Simulation summary

r²SCAN run on Sc4IrZn2Al (space group R-3m) finished: absorption of a small sphere in water (400 to 700 nm) = 16 μm²/μm³, absorption of a small sphere in water (700 to 1350 nm) = 5.8 μm²/μm³
HSE run on rhombohedral TlScB₂O₆ (space group R3̄) finished: theoretical band gap = 4.0 eV
r²SCAN run on hexagonal Ga₂Co₃Gd (space group P6/mmm) finished: nearest neighbours (Co–Co) = 2.42 Å, nearest neighbours (Co–Ga) = 2.46 Å, nearest neighbours (Gd–Co) = 2.82 Å
HSE run on monoclinic RbS₂AtO₈ (space group C2/m) finished: theoretical least direct gap = 4.00 eV, theoretical band gap with spin-orbit coupling = 4.06 eV, theoretical least direct gap with spin-orbit coupling = 4.23 eV
r2SCAN+U run on tetragonal NpTlRb₂F₈ (space group I4̄m2) finished: electrons per atom (filled shells, Np 6d) = 1.3, band centre from the valence band top (filled shells, Np 6d) = -3.91 eV, electrons per atom (filled shells, Np 5f) = 3.3, band centre from the valence band top (filled shells, Np 5f) = -1.64 eV, electrons per atom (filled shells, F 2p) = 5.5, band centre from the valence band top (filled shells, F 2p) = -2.68 eV
r2SCAN+rVV10 run on tetragonal SnRaF₄ (space group P4/nmm) finished: theoretical least direct gap = 3.92 eV, theoretical band gap with spin-orbit coupling = 3.82 eV
r2SCAN+U run on Magnéli phase Ti₆O₁₁ finished: electron density of states mass = 4.6 m_e, effective density of conduction states at 300 K = 2.5e+20 per cm³, distance to the next conduction band of its spin = 0.00 eV, hole mass = 3.6 m_e, hole density of states mass = 6.0 m_e, effective density of valence states at 300 K = 3.7e+20 per cm³
r²SCAN run on orthorhombic Mn₅UP₃ (space group Pnma) finished: bulk modulus = 101 GPa
r²SCAN run on TaCo4Zn3 (space group I4/mmm) finished: states at the Fermi level = 0.37 per eV per atom
r²SCAN run on α″-Fe₈N finished: plasma frequency = 2.89 eV, rms Fermi velocity = 3.18 ×10⁵ m/s, resistivity times mean free path = 21.7 ×10⁻¹⁶ Ω m², lowest plasma frequency = 2.74 eV, highest plasma frequency = 2.96 eV, resistivity times mean free path along best axis = 21.5 ×10⁻¹⁶ Ω m²
r2SCAN+rVV10 shifted to the HSE06 gap run on C9H5ClN2O2 (space group P-1) finished: refractive index at long wavelengths = 1.90, electronic permittivity = 3.60, refractive index at 589 nm = 1.99, birefringence at long wavelengths = 0.632, birefringence at 589 nm = 0.784, Abbe number = 11
r²SCAN run on orthorhombic InAg₂Ac₂ (space group Cmmm) finished: mean Bader basin volume (Ac) = 28.6 Å³, mean Bader basin volume (Ag) = 27.0 Å³, mean Bader basin volume (In) = 37.0 Å³